Computed values

Calculations on KSbO3 (potassium metaantimonate) (R-3) with optB86b-vdW yield an E_form of -1.73 eV per atom.